Calculated properties

LC-ωPBE-D3(BJ)/SMD//B3LYP-D4 gives the aqueous H2O + Sn(OH)3(OIn(OH)2(H2O)) reaction that gives In(OH)3(H2O) + Sn(OH)4 (purely implicit solvation in pure water, undissociated molecules at 1 M) (remark: checked against only a few measurements) a Gibbs free energy change for the reaction at 25 °C of -0.6 kJ mol⁻¹.
DLPNO-CCSD(T)/CBS//B3LYP-D4 plus ωB97M-V/SMD solvation predicts that the aqueous reaction HOOCCOOH + Zn(OH)(OIn(OH)2(H2O))(H2O)2 → In(OH)2(OC(O)(C(O)(OH)))(H2O) + Zn(OH)2(H2O)2 (undissociated molecules at 1 mol/L in pure water, no explicit solvent) (remark: checked against only a few measurements) has a Gibbs free energy change for the reaction at 25 °C of 14.4 kJ mol⁻¹.
ωB97M-V/C-PCM//B3LYP-D4 predicts that the aqueous reaction H2O2 + H16OSi10 (SMILES O[SiH]1[SiH]2[SiH2][SiH]3[SiH2][SiH]([SiH2]2)[SiH2][SiH]1[SiH2]3) → H2O + H16O2Si10 (SMILES O[SiH]1O[SiH]2[SiH2][SiH]3[SiH2][SiH]([SiH2]2)[SiH2][SiH]1[SiH2]3) (purely implicit solvation in pure water, undissociated molecules at 1 M) (remark: checked against only a few measurements) has a Gibbs free energy change for the reaction at 25 °C of -501.4 kJ mol⁻¹.
ωB97M-V/C-PCM//B3LYP-D4 predicts that the aq. reaction producing SiH3(OH) + GeCl(OH)3 from HCl + Ge(OH)3(OSiH3) (purely implicit solvation in pure water, undissociated molecules at 1 M) (remark: checked against only a few measurements) has a Gibbs free energy change for the reaction at 25 °C of -20.0 kJ mol⁻¹.
r2SCAN-D4/SMD//B3LYP-D4 predicts that the aq. reaction producing GeH4 + GeCl(OH)2(GeH3) from HCl + Ge(OH)2(GeH3)2 (purely implicit solvation in pure water, undissociated molecules at 1 M) (remark: checked against only a few measurements) has a Gibbs free energy change for the reaction at 25 °C of -63.3 kJ mol⁻¹.
ωB97M-V/SMD//B3LYP-D4 predicts that the aqueous reaction CH3COOH + Ga(OH)2(NHGa(OH)2(H2O))(H2O) → Ga(OH)2(OC(O)(CH3))(H2O) + Ga(OH)2(NH2)(H2O) (purely implicit solvation in pure water, undissociated molecules at 1 M) (remark: checked against only a few measurements) has a Gibbs free energy change for the reaction at 25 °C of -27.1 kJ mol⁻¹ and an E_el(products) − E_el(reactants) of -13.8 kJ mol⁻¹.
r2SCAN-D4/SMD//B3LYP-D4 predicts that the aqueous reaction H3PO4 + Si(OSiH3)3(OP(O)(OH)2) → Si(OSiH3)2(OP(O)(OH)2)2 + SiH3(OH) (purely implicit solvation in pure water, undissociated molecules at 1 M) (remark: checked against only a few measurements) has a Gibbs free energy change for the reaction at 25 °C of -6.6 kJ mol⁻¹.
LC-ωPBE-D3(BJ)/SMD//B3LYP-D4 predicts that the aq. reaction producing GeH4 + GeH2(OH)(GeH3) from H2O + GeH2(GeH3)2 (purely implicit solvation in pure water, undissociated molecules at 1 M) (remark: checked against only a few measurements) has a Gibbs free energy change for the reaction at 25 °C of 12.8 kJ mol⁻¹.